Computed values

VFeCsO4 in I-4, tetragonal | DFT (PBE) | largest atom-resolved magnetic moment: 3.12 Bohr magnetons | spontaneous magnetization: 0.32 T | absolute value of the spin polarization at EF: 100 % | ferromagnetic stabilization energy relative to the lowest competing magnetic order: 38 meV per magnetic atom
RuCeSi in P4/nmm, tetragonal | DFT (PBE) | largest atom-resolved magnetic moment: 0.53 Bohr magnetons | spontaneous magnetization: 0.00 T | absolute value of the spin polarization at EF: 0.0 % | ferromagnetic stabilization energy relative to the lowest competing magnetic order: -4 meV per magnetic atom